| Compound | Symmetry | System | Functional | Volume [Å³ per atom] |
|---|---|---|---|---|
| HfTi$_{3}$CN$_{3}$ | P4/mmm, tetragonal | [110] axis strained uniaxially by +3% | PBEsol | 10 |
| Zr$_{2}$TiHfO$_{2}$ | P1, triclinic | at a pressure of 1.5 GPa | r²SCAN | 15 |
| TiGeSi2O8 | Pm | - | PBEsol | 9 |
| Sr2CdZnO2S2 | P3m1 | - | SCAN+rVV10 | 20 |